Calculated properties

Crystal	Case	Method	In-As Wiberg bond order (bond to the leaving group)	Intrinsic atomic orbital charge on the central In [e]	Intrinsic atomic orbital charge on the leaving As [e]
the first transition state in the aqueous cleavage of the In-As bond of In(OH)2(H2O)-AsH2 (a cluster model of InAs) by acid hydrolysis with H3O⁺	4 further explicit waters, etchant at 1 mol/L, hydrolysis; at this point: 3 H transfers	ωB97M-V/SMD//B3LYP-D4	0.77	1.40	0.06